Computed values

TS1 for Sc–N bond cleavage in Sc(OH)F(H₂O)-NHSc(OH)₂(H₂O) (ScN cluster model) by aqueous HF₂⁻, 3 further explicit waters, etchant at 1 mol/L, a path on which the metal first binds the new group; at this point: Sc-F forms | B3LYP-D4/C-PCM | d(Sc–N) for the bond to the leaving group: 2.175 angstrom | unsigned wavenumber of the imaginary mode: 130 1/cm | forming Sc–F bond distance: 2.770 angstrom | bond angle between the attacking and departing groups: 73 °
second TS in the aqueous Sc-N bond-breaking reaction between HCl and the Sc(OH)F(H₂O)-NHSc(OH)₂(H₂O) cluster model of ScN, 3 further explicit waters, etchant at 1 mol/L, its parts already together, a path on which the metal first binds the new group; at this point: Sc-N breaks and H transfer | B3LYP-D4/C-PCM | d(Sc–N) for the bond to the leaving group: 2.853 angstrom | unsigned wavenumber of the imaginary mode: 169 1/cm